DFT results

SnHfZn2O6 in R3 by r2SCAN (remark: doubtful) → hole conductivity effective mass (directional harmonic mean) 3.585 m_e
CrRb2F6 in Fm-3m by PBEsol → spin polarisation of the electronic states near the Fermi level 100 %, largest local magnetic moment (spin contribution) 1.884 μB
InYAl2N4 in P-42m, +0.5% biaxial strain in the (110) plane by PBE → lattice constant a 4.721 Å, unit-cell edge length c 4.924 Å, D_calc 4.747 g/cc, mean distance to the closest neighbouring atom 2.017 Å, shortest bond length from Al to its first coordination sphere 1.952 Å, longest Al–X distance (X = first-shell neighbor) 1.960 Å
AgLiBaGeSe4 in I-4 by PBEsol → volume per atom 25.3 Å³/atom